Simulation summary

SrBi3 [Pm-3m] by r2SCAN -> ρ 9.21 g/cm3, decomposition energy ΔE_d (compound minus competing phases) 55 meV atom⁻¹, atomisation energy per atom 2.63 eV atom⁻¹, total DOS at the Fermi energy 0.43 per eV per atom
Ca7GaRu16O48 [P-31m] by r2SCAN -> ρ 5.13 g/cm3, decomposition energy ΔE_d (compound minus competing phases) 34 meV atom⁻¹, atomisation energy per atom 5.12 eV atom⁻¹, total DOS at the Fermi energy 0.16 per eV per atom